Simulation summary

LiCu2AgZrSe4 (P-42m) by LAK (remark: doubtful: it includes the strain energy of another functional's geometry) => ΔE_mix vs. P-43m LiAg3ZrSe4 and P-43m LiCu3ZrSe4 -11.42 meV atom⁻¹